According to DFT (r2SCAN), MoP4 in C2/c has an occupation n_4d per Mo atom of 5.6, a normalized first moment of the occupied Mo 4d projected density of states about EF of -3.01 eV, an occupation n_3p per P atom of 3.3 and a normalized first moment of the occupied P 3p projected density of states about EF of -5.38 eV.
At the DFT (r2SCAN) level, AgZnSn in C2/m shows an occupation n_5p per Sn atom of 3.0 and a normalized first moment of the occupied Sn 5p projected density of states about EF of -3.29 eV.
According to r²SCAN+U, CuMg6CoO8 in P4/mmm has an occupation n_3d per Cu atom of 9.3, a normalized first moment of the occupied Cu 3d projected density of states about EF of -2.74 eV, an occupation n_3d per Co atom of 7.2, a normalized first moment of the occupied Co 3d projected density of states about EF of -4.01 eV, an occupation n_2p per O atom of 5.4 and a normalized first moment of the occupied O 2p projected density of states about EF of -4.34 eV.
At the r²SCAN+rVV10 level, C15H18O3S2 in Cc shows an occupation n_2p per C atom of 2.9, an occupied C 2p band centre relative to the VBM of -4.60 eV, an occupation n_1s per H atom of 0.7, an occupied H 1s band centre relative to the VBM of -5.16 eV, an occupation n_2p per O atom of 4.7 and an occupied O 2p band centre relative to the VBM of -3.77 eV.
At the DFT (r2SCAN) level, CdSb2O6 in P-31m shows an occupation n_4d per Cd atom of 10, an occupied Cd 4d band centre relative to the VBM of -5.56 eV, an occupation n_5s per Sb atom of 0.7, an occupied Sb 5s band centre relative to the VBM of -7.65 eV, an occupation n_5p per Sb atom of 1.1 and an occupied Sb 5p band centre relative to the VBM of -4.09 eV.
At the DFT (r2SCAN) level, Nb6Mo5Ga in Immm shows an occupation n_4p per Ga atom of 2.3 and a normalized first moment of the occupied Ga 4p projected density of states about EF of -2.95 eV.
According to DFT (r2SCAN), LiAcO(TeO3) in P21/m has an occupation n_5p per Te atom of 1.9, an occupied Te 5p band centre relative to the VBM of -4.53 eV, an occupation n_2p per O atom of 4.9 and an occupied O 2p band centre relative to the VBM of -2.41 eV.
According to DFT (r2SCAN), ScZnSi in P63/mmc has an occupation n_3d per Sc atom of 2.2, a normalized first moment of the occupied Sc 3d projected density of states about EF of -2.18 eV, an occupation n_3d per Zn atom of 9.9, a normalized first moment of the occupied Zn 3d projected density of states about EF of -8.17 eV, an occupation n_3p per Si atom of 3.7 and a normalized first moment of the occupied Si 3p projected density of states about EF of -3.43 eV.